otherwise H-terminated Ge(110), reaction Ge2H6(g) → GeH3* + GeH3* (dissociative adsorption) at two bonded surface atoms (bare Ge and bare Ge), 1.36 nm² surface cell by r2SCAN+rVV10 => Ge-Ge distance at the transition state (a bond that the reaction forms, shorter of two) 2.70 Å, Ge-Ge distance at the transition state (a bond that the reaction forms, longer of two) 2.73 Å, Ge-Ge distance at the transition state (a bond that the reaction breaks) 2.65 Å, lower bound on the transition state's imaginary frequency 148 cm-1
otherwise H-covered Si(001)-2×1 with rebonded SB steps, reaction Ge2H6(g) → GeH3* + GeH3* (dissociative adsorption) at two neighbouring rebonded atoms at a step's foot (bare Ge and bare Ge), 4.73 nm² cell by r2SCAN+rVV10 => Ge-Ge distance at the transition state (a bond that the reaction forms, shorter of two) 2.81 Å, Ge-Ge distance at the transition state (a bond that the reaction forms, longer of two) 3.03 Å, Ge-Ge distance at the transition state (a bond that the reaction breaks) 2.57 Å, lower bound on the transition state's imaginary frequency 102 cm-1
clean Ge(001)-2×1, reaction GeH4(g) → GeH3* + H* (dissociative adsorption; GeH3 goes to the Ge atom and H to the Ga atom) at the two atoms of one dimer (bare Ge and bare Ga), 2.56 nm² cell by r2SCAN+rVV10 => Ge-Ge distance at the transition state (a bond that the reaction forms) 2.89 Å, H-Ga distance at the transition state (a bond that the reaction forms) 1.65 Å, Ge-H distance at the transition state (a bond that the reaction breaks) 1.88 Å, lower bound on the transition state's imaginary frequency 382 cm-1